DFT results

Within PBEsol on r2SCAN+rVV10 geometries, a vacancy of Pb paired with a vacancy of O at the head-to-tail 90° domain wall on (101) in tetragonal PbTiO3 (charge 0, defect at (0, 0, 0) and (-0.5, -0.5, 0) of the non-polar parent's cell, one defect per 89 Å² of wall) (remark: not checked against measurements) is found to have an energy of attraction between the defect and the domain wall (negative if they repel) of 0.254 eV and a defect energy offset between the two domains, magnitude of 0.400 eV.
a vacancy of O at the 180° domain wall on (010) in polar orthorhombic (Pca21) Hf0.5Zr0.5O2 (with the tetragonal pattern reversed and the polar layers in register, which is locally Pbca, cations ordered in planes that alternate along c, charge 0, defect at (0.25, 0.25, 0.25) of the non-polar parent's cell, 4-fold O site, one defect per 53 Å² of wall) was studied in LDA on r2SCAN+rVV10 geometries (remark: not checked against measurements), where its energy of attraction between the defect and the domain wall (negative if they repel) equals 0.006 eV and its defect energy offset between the two domains, magnitude equals 0.033 eV.
polar orthorhombic Pca2₁ Hf₀.₅Zr₀.₅O₂ with Al on an Hf site paired with a vacant O site at the 180° domain wall on (010) (with the tetragonal pattern reversed and the polar layers in register, which is locally Pbca, cations ordered in planes that alternate along c, charge +1, defect at (0, 0, 0) and (0.25, -0.25, -0.25) of the non-polar parent's cell, 3-fold O site, one defect per 53 Å² of wall) was studied in PBEsol on r2SCAN+rVV10 geometries (remark: not checked against measurements; uncorrected for its images' field, which can attract the wall), where its energy of attraction between the defect and the domain wall (negative if they repel) equals -0.004 eV and its defect energy offset between the two domains, magnitude equals 0.698 eV.
the (Fe_Ti–V_O) defect associate at the 180° domain wall lying in the (100) plane of tetragonal BaTiO₃ (with a and b clamped to SrTiO3, charge +1, defect at (0.5, 0.5, 0.5) and (0.5, 0.5, 0) of the non-polar parent's cell, one defect per 65 Å² of wall) was studied in HSE06 on r2SCAN+rVV10 geometries (remark: not checked against measurements; the defect partly reverses its neighbours; uncorrected for its images' field, which can attract the wall), where its energy of attraction between the defect and the domain wall (negative if they repel) equals 0.023 eV and its defect energy offset between the two domains, magnitude equals 0.035 eV.
Within PBEsol on r2SCAN+rVV10 geometries, an Sc_Al–V_N pair at the 180° domain wall lying in the (10-10) plane of wurtzite AlN (zigzag inversion domain boundary IDB*, charge state +1, defect at fractional coordinates (0.333, 0.667, 0) and (0.333, 0.667, -0.5) of the non-polar parent cell, one defect per 93 Å² of wall) (remark: not checked against measurements; uncorrected for its images' field, which can attract the wall) is found to have an energy of attraction between the defect and the domain wall (negative if they repel) of 0.261 eV and a defect energy offset between the two domains, magnitude of 0.183 eV.
polar orthorhombic Pca2₁ Hf₀.₅Zr₀.₅O₂ with La on an Hf site paired with a vacant O site at the 180° domain wall on (110) (tetragonal pattern flipped across the wall, polar layers lined up, alternating cation planes stacked along c, complex in the +1 charge state occupying (0, 0, 0) and (0.25, -0.25, 0.25) of the nonpolar parent structure, 3-coordinated oxygen site, one complex every 74 Å² of wall) was studied in r2SCAN on r2SCAN+rVV10 geometries (remark: not checked against measurements; the defect changes its form as the wall passes; a layer can be half reversed, so the wall's places are only nominal; uncorrected for its images' field, which can attract the wall), where its energy of attraction between the defect and the domain wall (negative if they repel) equals 1.123 eV.
Within LDA on r2SCAN+rVV10 geometries, N in place of O at the 180° domain wall on (100) in polar orthorhombic (Pca21) Hf0.5Zr0.5O2 (with the tetragonal pattern kept and the polar layers in register, cations ordered in planes that alternate along c, charge -1, defect at (0.25, 0.75, 0.25) of the non-polar parent's cell, 3-fold O site, one defect per 51 Å² of wall) (remark: not checked against measurements; the fixed cell favours places midway through a step; uncorrected for its images' field, which can attract the wall) is found to have an energy of attraction between the defect and the domain wall (negative if they repel) of -0.034 eV.
Within HSE06 on r2SCAN+rVV10 geometries, an interstitial O at the 180° domain wall on (010) in polar orthorhombic (Pca21) HfO2 (tetragonal order parameter of opposite sign on the two sides, polar layers in registry, local Pbca stacking, charge q = -2, defect at (0, 0, 0.5) referred to the nonpolar parent cell, 53 Å² of wall per defect) (remark: not checked against measurements; the defect partly reverses its neighbours; the defect changes its form as the wall passes; a layer can be half reversed, so the wall's places are only nominal; the extra O can hold its layer partly reversed; uncorrected for its images' field, which can attract the wall) is found to have an energy of attraction between the defect and the domain wall (negative if they repel) of 0.014 eV.